{"formula": "HgNa2S3SeSi", "sg": "Cm", "xc": "evGW0@PBEsol", "calculated lowest direct band-gap energy E_dir [eV]": 2.960}
{"formula": "As4Ga3In4P3", "sg": "R3m", "case": "under uniaxial strain of -1.5% in the [0001] direction", "xc": "GGA-PBEsol", "remark": "doubtful: the gap is so narrow that the bands may be crossed or inverted", "calculated lowest direct band-gap energy E_dir [eV]": 0.056}